- EuPdAgAs2 in P4/nmm: DFT-PBE calculated band-gap energy 0.00 eV
- Sn₄In₂Cr₆Dy in Cmmm, No. 65: DFT-PBE unit cell dimension a 5.698 Å, lattice constant b 9.424 Å, c-axis lattice parameter 9.290 Å